Calculated properties

Task: estimate the optB88-vdW on rev-vdW-DF2 geometries result for an ordered monolayer of the phosphonic acid C4H11O3P (R-PO(OH)2 → RPO3* + H2, R = butyl) on clean Pt(111) (grafting density 5 molecules/nm², 1 per simulation cell) (remark: not checked against measurements).
Answer: reaction energy per molecule relative to the uncoated surface and gas-phase molecules (negative = favorable) -0.26 eV